Simulation summary

## bare ruthenium(0001), reaction [C6H13S]* + HfCl4 → Cl* + [C6H13S]HfCl3 at a full inhibitor layer of hexanethiol (bound by HexSH → C6H13S* + ½ H2; 5.7 per nm²), lateral cell area: 1.57 nm²
rev-vdW-DF2//r2SCAN+rVV10 results
remark: not checked against measurements; from a constrained structure, not a true saddle; the top may be a constrained point on the way into the layer
transition-state energy (relative to the separated reactants): 2.72 eV

## bare platinum(111), reaction MoCl5 → MoCl4* + Cl* at a full inhibitor layer of ethanol (bound by EtOH → C2H5O* + ½ H2; 4.2 per nm²), lateral cell area: 1.67 nm²
optB88-vdW//r2SCAN+rVV10 results
remark: not checked against measurements; from a constrained structure, not a true saddle; the reference layer relaxed to a lower form
transition-state energy (relative to the separated reactants): -0.68 eV
activation barrier (from the adsorbed state): 0.25 eV
shift of the transition-state energy by the inhibitor (inhibited less uninhibited surface, each at its best site): 1.67 eV

## dried amorphous SiO2, with strained, exposed Si and 1.4 free OH per nm², reaction O-H* + Hf(NMe2)4 → O-Hf(NMe2)3* + HNMe2 (Hf(NMe2)4 = tetrakis(dimethylamido)hafnium) at a full inhibitor layer of butanethiol (bound by BuSH → C4H9S* + H*; 0.7 per nm²), 1.45 nm² cell
rev-vdW-DF2//r2SCAN+rVV10 results
remark: not checked against measurements; from a constrained structure, not a true saddle; one patch of a glass that a learned potential made; the slab has a lower form
transition-state energy (relative to the separated reactants): -0.87 eV
activation barrier (from the adsorbed state): 0.95 eV

## bare Mo(110), reaction Mo(cht)(CO)3 → Mo(cht)(CO)2* + CO* (Mo(cht)(CO)3 = tricarbonyl(cycloheptatriene)molybdenum) at a full inhibitor layer of aniline (bound by aniline → C6H6N* + ½ H2; 2.6 per nm²), 1.54 nm² cell
optB88-vdW//r2SCAN+rVV10 results
remark: not checked against measurements; a higher saddle may lie on the way; from a constrained structure, not a true saddle
transition-state energy (relative to the separated reactants): 1.28 eV
shift of the transition-state energy by the inhibitor (inhibited less uninhibited surface, each at its best site): 5.93 eV

## amorphous Al$_2$O$_3$ with 7.2 OH/nm², reaction O-H* + MoCl5 → O-MoCl4* + HCl at a full inhibitor layer of acetic acid (bound by AcOH + OH* → C2H3O2* + H2O; 5.4 per nm²), lateral cell area: 1.11 nm²
r2SCAN+rVV10 results
remark: not checked against measurements; a higher saddle may lie on the way; a surface atom is drawn up, over an unknown barrier; an unconfirmed saddle; one patch of a glass that a learned potential made; other bonds change too; the reference layer relaxed to a lower form; the slab has a lower form
transition-state energy (relative to the separated reactants): 1.62 eV
activation barrier (from the adsorbed state): 2.90 eV
shift of the transition-state energy by the inhibitor (inhibited less uninhibited surface, each at its best site): 2.93 eV

## amorphous LaAlO3, reaction La-O + NH3 → La-NH2 + H-O of one molecule with one La-O bond, at one 2.33 Å bond picked as typical, with the attacked La bonded to 7 O, and the leaving O to 1 Al and 2 La at angles of 98° and 131° to the bond
r2SCAN on r2SCAN+rVV10 geometries results
remark: barely checked against measurements; a learned potential made the glass; other bonds change too; probably about 0.2 eV too low, to judge by coupled cluster on molecules; the search is unsure in glasses with a metal
transition-state energy (relative to the free gas and the empty glass): 2.02 eV
activation barrier (from the molecule's lowest state beside the bond): 0.24 eV

## amorphous HfO2 with 6.7 OH per nm², reaction O-H* + MoO2Cl2 → O-MoO2Cl* + HCl at a full inhibitor layer of (dimethylamino)trimethylsilane (bound by SiMe3(NMe2) + H* → SiC3H9* + C2H7N; 2.5 per nm²), 1.19 nm² cell
rev-vdW-DF2//r2SCAN+rVV10 results
remark: not checked against measurements; an unconfirmed saddle; one patch of a glass that a learned potential made
transition-state energy (relative to the separated reactants): -0.01 eV
activation barrier (from the adsorbed state): 0.82 eV
shift of the transition-state energy by the inhibitor (inhibited less uninhibited surface, each at its best site): 0.79 eV

## bare tungsten(110), reaction [C4H10O3P]* + Mo(PhEt)2 → [C4H10O3P]Mo(PhEt)* + PhEt (Mo(PhEt)2 = bis(ethylbenzene)molybdenum) at a full inhibitor layer of butylphosphonic acid (bound by BuPO3H2 → PC4H10O3* + ½ H2; 5.4 per nm²), less one molecule per cell,, lateral cell area: 1.48 nm²
r2SCAN+rVV10 results
remark: not checked against measurements; from a constrained structure, not a true saddle; the reference layer relaxed to a lower form
transition-state energy (relative to the separated reactants): 2.76 eV
activation barrier (from the adsorbed state): 3.38 eV